Q: What does r²SCAN+rVV10//rev-vdW-DF2 give for NH2 adsorbed on Ru(10-15) precovered with 1.8 (EtCp) per nm² (1.69 nm² cell) (remark: the same calculation in rev-vdW-DF2 missed its lab check on clean surfaces; the clean surface's cell may differ in width)?
A: The change in adsorption energy from the clean surface (positive if weaker) is 0.14 eV.

Q: What does optB88-vdW//rev-vdW-DF2 give for CH₃CH₂OH* on Mo(110) with C5H5 preadsorbed at 2.3 nm⁻² (surface cell area 1.75 nm²) (remark: the same calculation in rev-vdW-DF2 missed its lab check on clean surfaces; the clean surface's cell may differ in width)?
A: The change in adsorption energy from the clean surface (positive if weaker) is 0.08 eV.

Task: estimate the RPBE//rev-vdW-DF2 result for zinc adatom on zinc-precovered rhodium (111) (15.9 × 10¹⁴ preadsorbed atoms/cm²) (surface cell area 1.57 nm²) (remark: the same calculation in rev-vdW-DF2 missed its lab check on clean surfaces; the clean surface's cell may differ in width).
Answer: change in adsorption energy from the clean surface (positive if weaker) 1.15 eV

Task: estimate the optB88-vdW//rev-vdW-DF2 result for OH(ad) on an Ir(211) slab preloaded with 1.6 C5H4Et groups per nm² (surface cell area 1.82 nm²) (remark: the same calculation in rev-vdW-DF2 missed its lab check on clean surfaces; the clean surface's cell may differ in width).
Answer: change in adsorption energy from the clean surface (positive if weaker) 0.07 eV